DFT results

* In7GaP5Sb3 (R3m, No. 160), on the lattice of In7GaAs5Sb3: r²SCAN mean NN distance 2.620 Å, average distance from the P site to its 4 nearest neighbors 2.642 Å
* intermetallic YPt4Ag (F-43m, No. 216), on the lattice of CaPt4Ag: GGA-PBEsol mean NN distance 2.792 Å, average distance from the Y site to its 16 nearest neighbors 3.138 Å
* intermetallic Pd5SnPb (P4/mmm, No. 123), +1% uniaxial strain along [001], other dimensions held: r²SCAN mean NN distance 2.794 Å, shortest Pb–X distance (X in the first shell) 2.788 Å, longest Pb–neighbour distance in the first coordination sphere 2.788 Å
* Cd5Hg3Se6Te2 (R3m), +1.5% uniaxial strain along [1-100], other dimensions held: r²SCAN mean NN distance 2.700 Å, shortest Te–X distance (X in the first shell) 2.798 Å, longest Te–neighbour distance in the first coordination sphere 2.851 Å
* Tl2SCl4Br2 (I4/mmm, No. 139), on the lattice of Cs2SCl4Br2: HSE mean NN distance 2.670 Å, average distance from the Tl site to its 12 nearest neighbors 3.763 Å
* Ba3Hf2S7 (I4/mmm), +1.2% shear strain between [110] and [001]: HSE mean NN distance 2.673 Å, shortest Ba–X distance (X in the first shell) 3.106 Å, longest Ba–neighbour distance in the first coordination sphere 3.536 Å
* AgCdSeF (P4/nmm), on the lattice of AgPbSeF: r²SCAN mean NN distance 2.641 Å, average distance from the Cd site to its 4 nearest neighbors 2.428 Å
* BaCdAsF (P4/nmm), +1.5% uniaxial strain along [001], other dimensions held: GGA-PBEsol mean NN distance 2.713 Å, shortest Ba–X distance (X in the first shell) 2.650 Å, longest Ba–neighbour distance in the first coordination sphere 2.650 Å
* CaPt4In2Sn (R-3m), on the lattice of CaAu4In2Sn: GGA-PBEsol mean NN distance 2.783 Å, average distance from the Pt site to its first coordination shell 3.116 Å
* Pt3S2Te2Se2, sheet, -1% biaxial strain in its plane: r²SCAN mean NN distance 2.467 Å, separation of the outermost nuclei along the surface normal 3.353 Å, shortest Pt–X distance (X in the first shell) 2.375 Å, longest Pt–neighbour distance in the first coordination sphere 2.682 Å
* intermetallic Co2Al (P63/mmc, No. 194), on the lattice of Pd2Al: r²SCAN mean NN distance 2.561 Å, average distance from the Co site to its first coordination shell 2.769 Å
* scandium silver vanadium oxide ScAgV2O7 (C2, No. 5), -2.4% uniaxial strain along [100], other dimensions held: HSE mean NN distance 1.781 Å, shortest Ag–X distance (X in the first shell) 2.324 Å, longest Ag–neighbour distance in the first coordination sphere 2.374 Å